Calculated properties

| Formula | Space group | System | Theory | Result |
|---|---|---|---|---|
| In2SSe2 | R-3m | - | optB86b-vdW | lowest q = 0 optical phonon frequency ν_opt (minus sign if imaginary) -111.8 cm^-1 |
| Al2NP | Pmn21 | biaxial ε_∥ = +2%, (001) plane | PBEsol | lowest q = 0 optical phonon frequency ν_opt (minus sign if imaginary) 82.82 cm^-1; lattice thermal conductivity at 300 K, averaged over x, y and z 23.70 W m⁻¹ K⁻¹; mean phonon thermal conductivity κ_ph at 300 K, excluding phonon-isotope scattering 23.70 W m⁻¹ K⁻¹ |
| Sc2VPd3 | P2/m | - | r2SCAN | DOS within ~0.4 eV of E_F 0.702 states/eV per atom; spin polarisation near the Fermi level 20.16 %; highest Γ-point phonon frequency of the simulation cell 246.8 cm^-1; maximum local spin moment 2.532 μ_B |
| Sn2Pb3Se6 | C2 | lattice parameters set to Sn2Ge3Se6 values | r2SCAN | DOS within ~0.4 eV of E_F 0.290 states/eV per atom |
| Ca2SnGeSe4 | P2/m | - | HSE06 | a-axis lattice constant 7.239 Å; b-axis lattice constant 4.175 Å; unit-cell parameter c 7.277 Å; density 4.699 g/cc; mean NN distance 2.938 Å; conventional unit cell angle β 109.3 degrees |
| TiPtO4 | I41md | - | HSE06 | enthalpy of formation -1.84 eV/atom |
| Ga4TeS3 | P3m1 | - | rVV10 | bulk modulus B 32 GPa |
| Cs4Cu3Ag | Pmm2 | biaxial ε_∥ = -1%, (001) plane | PET-OMat-S (machine-learned potential) | strain energy per atom 0.438 meV per atom; direction-averaged in-plane stress σ_ip (positive for tension) -0.174 GPa |
| CsYIn2Br6 | R3 | - | HSE06 | average electron effective mass 1.13 m₀ |
| LaAu4In2 | I4/mmm | - | PET-MAD-S 1.6 (machine-learned potential) | volume per atom 21.1 Å3/atom |
| TiO | P-62m | - | PBEsol | DOS within ~0.4 eV of E_F 0.274 states/eV per atom |
| Cu3AlGa2S6 | C2/m | - | PET-OMAD-S (machine-learned potential) | enthalpy of formation -0.50 eV/atom |